Calculated properties

We ran r2SCAN+rVV10 on HgAsP [R3m] and found that its energy spacing of the two uppermost valence bands is 0.98 eV.

When orthorhombic LiLa₄AlO₈ [Cmmm] is calculated with r²SCAN, the energy spacing of the two uppermost valence bands is 0.09 eV.

When monoclinic LaCuTeS [P2₁/c] is calculated with r²SCAN, the energy spacing of the two uppermost valence bands is 0.00 eV.

When CsZnScS3 [Cmcm] is calculated with r2SCAN+rVV10, the energy spacing of the two uppermost valence bands is 0.01 eV.